First-principles data

We ran rev-vdW-DF2 on the reaction CH3CHO* + O* → CH3CO* + OH* on the Mo(110) surface (remark: this method missed its lab check; a lower path, on which other bonds change too, may exist) and found that its ETS − EIS, with the reactants adsorbed separately as the initial state is 1.52 eV.

We ran r²SCAN+rVV10//rev-vdW-DF2 on the reaction CCHCHCHCHC* + O* → CCHCHCCHC* + OH* on Ru(10-11) (remark: the same calculation in rev-vdW-DF2 missed its lab check) and found that its ETS − EIS, with the reactants adsorbed separately as the initial state is 1.46 eV.